| crystal | theory | remark | standard deviation over sites of the reaction energy per H of filling the vacancy from H2 gas (charge 0 when empty and +1 when filled, Fermi level at the conduction band minimum) [eV] | standard deviation over sites of the reaction energy per H of filling the vacancy from H2 gas (charge +2 when empty and +1 when filled, Fermi level at the conduction band minimum) [eV] |
|---|---|---|---|---|
| V_O containing one H in amorphous In_4Sn_1Zn_1O_x | HSE06 | a learned potential made the glass; not checked against measurements | 0.29 | 0.47 |